First-principles data

ZnAlGaSe4 (I-4) was studied in DFT (r2SCAN), where its mean atomic volume equals 24.2 Å³/atom. Within DFT-PBEsol, a (11-20)-oriented surface of TiMoC2 (titanium molybdenum carbide) (R-3m) (4.5 Å thin film) is found to have a D(E) averaged from about 0.2 eV below to about 0.2 eV above EF of 0.415 states/eV per atom. Within MACE-MPA-0 (machine-learned potential), a (001)-oriented surface of ZnSnSb2 (zinc tin antimonide) (P-4m2) (9.4 Å thin film) is found to have a surface formation energy of 0.11 J/m^2. Hg5Se2Te3(100) (C2) (5.1 Å thin film) was studied in DFT-PBE (remark: doubtful: the cells may differ in a second way, such as a distortion that only some of them made, so their differences needn't come from the stated change), where its mean NN distance equals 2.594 Å and its extent of the slab's atomic coordinates along the surface normal equals 4.150 Å. CsKH2F4 (I422) was studied in SevenNet-0 (machine-learned potential), where its max. Γ phonon freq. (computed cell) equals 1479 cm^-1. Within SCAN, Si4Sn3Ge (Pm) (remark: doubtful: so small a gap may close between the k-points) is found to have a calculated VBM–CBM gap of 0.05 eV. A neutral Sn vacancy in SnSiGe2 (R3m) (28-atom cell) was studied in DFT-PBEsol, where its average outward breathing displacement of the defect's nearest neighbours equals -0.540 Å and its maximum host-atom displacement Δr_max equals 0.690 Å. Sc3InGa2N6 (scandium indium gallium nitride) (C2/m) was studied in DFT (r2SCAN) (remark: doubtful: it includes the strain energy of another functional's geometry), where its formation energy per atom equals -1.09 eV per atom. Within DFT-PBEsol, a (001)-oriented surface of AlTaO4 (aluminum tantalum oxide) (C2/m) (12.3 Å thin film) is found to have an ionization potential of 6.89 eV. A freestanding sheet of BiSbTe3 (R3m) (3 ML) was studied in DFT (LDA), where its orientationally averaged effective hole mass (harmonic average) equals 0.447 m_e. Within DFT-PBEsol, a (010)-oriented surface of HfZr2Ni3Al3 intermetallic (Amm2) (17.7 Å thin film) is found to have a mean NN distance of 2.533 Å, an extent of the slab's atomic coordinates along the surface normal of 16.37 Å and a closest atom–atom distance of 2.418 Å. A (11-20)-oriented surface of TiTaNbC3 (titanium tantalum niobium carbide) (P3m1) (9.3 Å thin film) was studied in DFT-PBE (remark: doubtful: it includes the strain energy of another functional's geometry), where its surface formation energy equals 3.33 J/m^2. Within PET-OMat-S (machine-learned potential), a (101)-oriented surface of VSb2 (vanadium antimonide) (I4/mcm) (8.4 Å thin film) is found to have a surface formation energy of 0.67 J/m^2. A freestanding sheet of BN (P-6m2) (3 ML) was studied in rev-vdW-DF2, where its ionization potential equals 5.95 eV. Within DFT-PBEsol, a (001)-oriented surface of NiCu2 intermetallic (I4/mmm) (21.1 Å thin film) is found to have a surface formation energy of 1.82 J/m^2. A freestanding sheet of Bi3SbTe6 (Pm) (2 ML) was studied in hybrid DFT (HSE06), where its calculated VBM–CBM gap equals 0.80 eV. Within DFT-PBE, a sheet of Ge2BiSb3Te8 (Pm) (1 layer) (remark: doubtful) is found to have an ionization potential of 5.23 eV. A freestanding sheet of Janus SnSSe (P3m1) (4 ML) was studied in HSE06@PBE (remark: doubtful), where its E_vac − E_CBM equals 4.85 eV. Cd2STe (P3m1) was studied in DFT-PBE, where its B0 equals 41 GPa. GeSb2Se4 (R3m) was studied in DFT (LDA), where its formation energy per atom equals -0.21 eV per atom. Within DFT-PBEsol, the In_{Ti} defect in BaSrTiSnO6 (I-4) (1 out of 4) (remark: doubtful) is found to have a total spin moment per cell of 0.443 μ_B and a maximum spin magnetic moment on a single atom of 0.027 μ_B. Within rev-vdW-DF2, sulvanite-type Cu3TaS4 (P-43m) is found to have an electron effective mass of 1.21 m_e. The neutral Vac_{Zn} defect in C15 HfZn2 (Hf-rich limit, 24-atom supercell) was studied in DFT (r2SCAN), where its E_f equals 1.56 eV. The neutral In_{Al} defect in InGa2AlP4 (indium gallium aluminum phosphide) (Amm2) (32-atom cell, μi = μi(pure element)) was studied in DFT (LDA) (remark: doubtful: it includes the strain energy of another functional's geometry), where its E_f equals 0.67 eV.